First-principles data

| Crystal | Symmetry | Method | Formation energy [eV per atom] |
|---|---|---|---|
| GdNi3Sn6 | No. 59 | PBE+U | -0.2 |
| InB3N3P | No. 25 | PBE+D3(BJ) | -0.1 |
| glaserite-type K3TmV2O8 | - | PBE+U | -2.7 |
| GeSb2Se2Te2 | Imm2 | DFT-r2SCAN | -0.1 |